First-principles data

crystal & case & method & remark & ¹¹⁵In C_Q [MHz] & asymmetry parameter η of the electric field gradient tensor \\
\hline
InGaZnO$_{4}$ with an amorphous structure & In atom (bonded to 5 O and 1 H; to 6 O without the defect; 2.33 Å from the defect) at an O vacancy holding one H (charge -1; as H on metal; the missing O was bonded to 3 In and 1 Zn; nearest metals Zn at 1.6 Å, In at 1.9 Å, In at 2.4 Å, In at 2.4 Å and Ga at 3.5 Å) & DFT-r2SCAN & such values missed their lab check, which had only other elements; a learned potential made the glass; metals trap two of the electrons, and in HSE06 such forms are almost never as stable as charge +1 & -184 & 0.54 \\